Formula & Case & Theory & Remark & Result \\
\hline
hexafluoroacetylacetone (enol) adsorbed on bare C54-TiSi2(001) & undissociated, 0.64 molecules/nm² & r2SCAN+rVV10 & the thin slab distorts; the surface is metastable, as it has a lower form & shortest F-Ti bond length between adsorbate and surface 2.26 Å; shortest O-Ti bond length between adsorbate and surface 1.91 Å; shortest C-Si bond length between adsorbate and surface 2.05 Å; largest change in C–O bond distance upon adsorption 0.160 Å; largest C-C bond length change, adsorbed minus free molecule 0.125 Å; largest change in C–F bond distance upon adsorption 0.073 Å \\
clean TiN(100) with adsorbed F2 & coverage 0.86 per nm², reacted: split into 2 × F (on Ti), 1 F-F bond opened & RPBE & - & shortest F-Ti bond length between adsorbate and surface 1.83 Å \\